Formula; Case; Functional; Remark; ⁷¹Ga quadrupole coupling C_Q (eQV_zz/h) [MHz]
amorphous 1:1:2 indium-gallium-zinc oxide; "Ga atom (bonded to 4 O; 3.14 Å from the defect) at an O vacancy (charge +2; the missing O was bonded to 1 Ga and 2 Zn; nearest metals Zn at 1.9 Å, Zn at 2.1 Å, Ga at 2.6 Å, Ga at 3.1 Å and Zn at 3.2 Å)"; LAK on r2SCAN geometries; "such values missed their lab check; a learned potential made the glass"; 16.1